Calculated properties

tetragonal Ga₃Ta₂ (P4/m, no. 83), point defect Cd_Ga (next to 4 Ga and 8 Ta), substituted fraction x = 1/18
functional: PBE
ΔE_sub: 0.57 eV

monoclinic AlBN₂ (Pm, no. 6), point defect O_N (4-fold site), substituted fraction x = 1/16
functional: PBEsol
ΔE_sub: -1.20 eV

CdGa2GeN4 (I-4), Ag substituting for Cd, under +1.5% of biaxial strain in the (001) plane, 1 in 4
functional: AM05
remark: doubtful: it includes the strain energy of another functional's geometry
ΔE_sub: 2.26 eV

orthorhombic AlGa₂As₃ (Imm2, no. 44), point defect Te_As (next to 2 Al and 2 Ga), substituted fraction x = 1/15
functional: PBE
remark: doubtful
ΔE_sub: 0.93 eV

tetragonal TaAgCu₂Se₄ (P4̄2m, no. 111), point defect Sn_Ta, substituted fraction x = 1/4
functional: LDA
remark: doubtful: it includes the strain energy of another functional's geometry
ΔE_sub: 3.36 eV

HfNbO4 (P-4m2), In substituting for Nb, 1 in 4
functional: MACE-MPA-0 (machine-learned potential)
ΔE_sub: 0.04 eV

monoclinic NaRbH₂O₂ (Pm, no. 6), point defect Ba_Rb, substituted fraction x = 1/6
functional: PBE+D3
remark: doubtful: it includes the strain energy of another functional's geometry
ΔE_sub: -1.47 eV

tetragonal Al₂NiNb (I4̄m2, no. 119), point defect Ga_Al (site 2 of 2), substituted fraction x = 1/18
functional: PBE
remark: doubtful: it includes the strain energy of another functional's geometry
ΔE_sub: 0.14 eV